## AgMg2GaS4 [No. 31]
G0W0 with spin-orbit coupling results
calculated bandgap energy: 3.91 eV

## KLa2NbO6 [C2/m]
TASK results
calculated offset of the lowest direct gap above the band gap from the TASK meta-GGA: 0.02 eV

## Mg5O2(AsO4)2 [No. 2], non-spin-polarized
r2SCAN+U results
formation energy: -2.41 eV atom⁻¹

## corundum-type Mg4Ta2O9
r2SCAN results
ρ_calc: 6.20 g/cm3
energy above the convex hull of competing phases: -24 meV atom⁻¹
E_coh: 6.32 eV atom⁻¹

## CaAl9ZrO15(BO3) [No. 176], temperature: 300, mass of: Zr, mass: 178.5
Boltzmann equation in r2SCAN, with Zr's mass set to 178.5 results
wave-like tunneling fraction of the lattice thermal conductivity at 300 K from the Boltzmann transport equation in r2SCAN with the mass of one element altered: 19.29 %
r2SCAN BTE 4ph share of heat-carrying phonon scattering at T = 300 K with mass substitution on one element: 4.5 %
Λ50 at 300 K (phonon BTE, r2SCAN, mass of one element changed): 25.4 nm
lattice thermal conductivity along the a axis at 300 K from the Boltzmann transport equation in r2SCAN with the atomic mass of one element changed: 4.52 W m-1 K-1
b-axis lattice thermal conductivity at 300 K (BTE, r2SCAN) with the atomic mass of one element changed: 4.52 W m-1 K-1
r²SCAN Boltzmann transport lattice thermal conductivity κ_lat along c at 300 K with an artificial mass for one element: 7.15 W m-1 K-1

## Cs2NaVO4 [No. 11]
r2SCAN+rVV10 results
formation energy: -2.43 eV atom⁻¹

## BaCuO2 [No. 63]
r2SCAN+U results
formation energy: -1.91 eV atom⁻¹

## HfTiIr6 [P4/mmm], (113) surface
r2SCAN results
workfunction: 4.71 eV

## MgIr7 [Fm-3m]
r2SCAN results
atomic volume: 14.2 A^3/atom

## CdAs2 [No. 164]
HSE06 with spin-orbit coupling results
Eg(HSE06) − Eg(HSE06+SOC): 0.00 eV

## Sr2Ta2O7 [No. 12]
HSE06 results
calculated smallest direct band-gap energy Eg,dir: 6.35 eV
measured: Sr2Ta2O7 (Cmcm): band gap = 4.5 eV

## AlSiCN [No. 26]
r2SCAN results
ρ_calc: 3.24 g/cm3
energy above the convex hull of competing phases: 193 meV atom⁻¹